First-principles data

| Compound | Space group | Case | Functional | Result |
|---|---|---|---|---|
| BiCu2SbS4 | Pm | - | r²SCAN+D4 | V/N 20.8 Å³ per atom |
| Mg5Zn2O7 | C2/m | - | HSE06 | V/N 9.4 Å³ per atom |
| Hf-Pd-Al-Sn compound Hf6Pd8Al3Sn3 | P-4m2 | - | r²SCAN | density 10.34 g/cm³; energy relative to the most stable decomposition products 35 meV per atom; cohesive energy Ec 5.34 eV/atom; total DOS at the Fermi energy 0.38 per eV per atom |
| Nb2S | Cmcm | (010) surface | r²SCAN+D4 | surface energy σ 1.83 J/m² |
| scandium hafnium titanium carbide Sc3Hf2TiC4 | P3m1 | - | r²SCAN | incompressibility 132 GPa |
| rubidium gadolinium scandium oxide Rb3GdSc2O6 | P6_322 | - | r²SCAN | incompressibility 97 GPa |
| Heusler Co2TiSn | Fm-3m | - | r²SCAN | incompressibility 172 GPa |
| CsTl3F4 | P4/nmm | - | r²SCAN+rVV10 | magnetic moment per atom 0.00 Bohr magnetons per atom |
| Na-Au-In-Sn compound NaAuIn3Sn | Cmcm | - | r²SCAN | computed electronic band gap 0.00 eV |
| potassium yttrium cadmium sulfide KYCd2S4 | R3m | P atom occupying a S lattice site (P_S) | r²SCAN+rVV10, against HSE06's band edges | dopant acceptor level above the VBM 1.12 eV; ionisation energy of the defect's deepest level with respect to the closer band edge 1.12 eV |
| CuZnScS3 | R3m | - | an optimally tuned hybrid with spin-orbit coupling | computed electronic band gap 2.28 eV |
| Y-Ni-Zn compound YNi2Zn3 | P6/mmm | - | PBEsol | density 7.54 g/cm³; energy relative to the most stable decomposition products -15 meV per atom; total DOS at the Fermi energy 0.60 per eV per atom |